First-principles data

[rev-vdW-DF2//r2SCAN+rVV10] amorphous Al₂O₃ surface with an OH density of 7.2 nm⁻², reaction O-H* + Hf(NMe2)4 → O-Hf(NMe2)3* + HNMe2 (Hf(NMe2)4 = tetrakis(dimethylamido)hafnium) at a full inhibitor layer of bis(dimethylamino)dimethylsilane (bound by SiMe2(NMe2)2 + H* → SiC4H12N* + C2H7N; 1.8 per nm²), less one molecule per cell,, simulation cell cross-section 1.11 nm² (remark: not checked against measurements; one patch of a glass that a learned potential made; the slab has a lower form): transition-state energy (relative to the separated reactants) = -1.32 eV
[rev-vdW-DF2//r2SCAN+rVV10] Cu2O(100) with 5.6 bridging OH per nm² (a model of copper's native oxide), reaction O-H* + HfCpCl3 → O-HfCl3* + CpH (HfCpCl3 = trichloro(cyclopentadienyl)hafnium), 1.43 nm² cell (remark: r2SCAN+rVV10 missed its lab check on barriers): transition-state energy (relative to the separated reactants) = -0.06 eV
[optB88-vdW//r2SCAN+rVV10] amorphous HfO₂ surface with an OH density of 6.7 nm⁻², reaction O-H* + Hf(MeCp)2Me2 → O-Hf(MeCp)Me2* + MeCpH (Hf(MeCp)2Me2 = dimethylbis(methylcyclopentadienyl)hafnium) at a full inhibitor layer of (dimethylamino)trimethylsilane (bound by SiMe3(NMe2) + H* → SiC3H9* + C2H7N; 2.5 per nm²), simulation cell cross-section 1.19 nm² (remark: not checked against measurements; from a constrained structure, not a true saddle; one patch of a glass that a learned potential made): transition-state energy (relative to the separated reactants) = 2.78 eV, activation barrier (from the adsorbed state) = 3.80 eV, shift of the transition-state energy by the inhibitor (inhibited less uninhibited surface, each at its best site) = 2.99 eV
[RPBE//r2SCAN+rVV10] TiC(100) (clean surface), reaction MoF6 → MoF4* + F* + F* (in which further bonds part too), simulation cell cross-section 1.21 nm² (remark: r2SCAN+rVV10 missed its lab check on barriers; a lower path may exist; other bonds change too; the saddle covers only part of the step; the saddle may be that of another motion): transition-state energy (relative to the separated reactants) = -1.35 eV, largest barrier from a minimum on the path itself = -0.06 eV